DFT results

We ran DFT (r2SCAN) on MgCoO2 (R-3m) (at 4 GPa) and found that its magnetization M is 0.75 Bohr magnetons per atom.

We ran DFT (LDA) on RbFeCl3 (P63/mmc) (-1% biaxial strain in the (0001) plane) and found that its magnetization M is 0.80 Bohr magnetons per atom.

When Co6PtNi (P-6m2) is calculated with DFT (PBEsol), the magnetization M is 1.36 Bohr magnetons per atom.

We ran PBE+U on VO (R-3m) (+0.5% uniaxial strain along [0001]) and found that its magnetization M is 0.00 Bohr magnetons per atom.

When Zr11VO24 (Pmm2) (+3% biaxial strain in the (001) plane, other dimensions held) is calculated with DFT (PBE), the magnetization M is 0.03 Bohr magnetons per atom.

When a two-dimensional structure of TaVSe2S2 is calculated with PW91, the magnetization M is 0.18 Bohr magnetons per atom.

When a sheet of Fe2BiCl is calculated with hybrid DFT (HSE06), the magnetization M is 1.50 Bohr magnetons per atom.

When inverse Heusler Mn2CoAl (on the lattice of Mn2CoSi) is calculated with DFT (LDA) (remark: doubtful), the magnetization M is 0.50 Bohr magnetons per atom. In experiments on unstrained Mn2CoAl (inverse Heusler, F-43m), the saturation moment per atom is 0.5 μB.

When Zn2SmNd (Fm-3m) is calculated with DFT (r2SCAN), the magnetization M is 2.46 Bohr magnetons per atom.

We ran DFT (PBEsol) on VPtTe4 (P2/m) (at 6 GPa) and found that its magnetization M is 0.26 Bohr magnetons per atom.

When Fe2Si (P63/mmc) (on the lattice of Fe2Ge) is calculated with DFT (LDA), the magnetization M is 1.28 Bohr magnetons per atom.

We ran hybrid DFT (HSE06) on CrZrCN (P4/mmm) and found that its magnetization M is 0.66 Bohr magnetons per atom.

We ran DFT (LDA) on CoZnSiO4 (Imma) (-2% biaxial strain in the (100) plane) and found that its magnetization M is 0.00 Bohr magnetons per atom.

When Cd2MnS2Se (P3m1) (on the lattice of Cd2ZnS2Se) is calculated with DFT (LDA), the magnetization M is 0.83 Bohr magnetons per atom.

We ran DFT (PBE) on W3CrCu2B (Fd-3m) and found that its magnetization M is 0.07 Bohr magnetons per atom.

When MnGa2SiO6 (P-6m2) (at 9 GPa) is calculated with TPSS, the magnetization M is 0.43 Bohr magnetons per atom.